gas-phase reaction SnCl3(NiPr2) → SnCl3 + NiPr2 by CCSD(T)//PBE0-D3(BJ) (remark: not checked against measurements) => bond dissociation enthalpy (BDE) at 298 K 256.9 kJ mol⁻¹
gas-phase reaction GeMe2(OH)2 → GeMe2(OH) + OH by r²SCAN-D4//PBE0-D3(BJ) (remark: not checked against measurements) => bond dissociation enthalpy (BDE) at 298 K 433.1 kJ mol⁻¹
gas-phase reaction SiMe3(acac) → SiMe3 + acac, acac: acetylacetonato by ωB97M(2)//PBE0-D3(BJ) (remark: not checked against measurements) => bond dissociation enthalpy (BDE) at 298 K 413.2 kJ mol⁻¹
gas-phase reaction Y(iBu)3 → Y(iBu)2 + iBu by r²SCAN-D4//PBE0-D3(BJ) (remark: not checked against measurements) => bond dissociation enthalpy (BDE) at 298 K 268.5 kJ mol⁻¹
gas-phase reaction AlCl3(NCMe) → AlCl3 + MeCN, NCMe: acetonitrile by ωB97M(2)//PBE0-D3(BJ) (remark: this method missed its lab check) => bond dissociation enthalpy (BDE) at 298 K 117.3 kJ mol⁻¹
gas-phase reaction Ti(NH2)(OMe)3 → Ti(OMe)3 + NH2 by PBE0-D3(BJ) (remark: not checked against measurements) => bond dissociation enthalpy (BDE) at 298 K 327.1 kJ mol⁻¹, reaction entropy at 298 K and 1 bar 191 J/(mol K)
the gas-phase reaction NbF4(OiPr) → NbF4 + OiPr by CCSD(T)//PBE0-D3(BJ) (remark: not checked against measurements) => bond dissociation enthalpy (BDE) at 298 K 402.6 kJ mol⁻¹
gas-phase reaction W(vtms)(CO)5 → W(vtms)(CO)4 + CO, vtms: vinyltrimethylsilane by CCSD(T)//PBE0-D3(BJ) => bond dissociation enthalpy (BDE) at 298 K 125.2 kJ mol⁻¹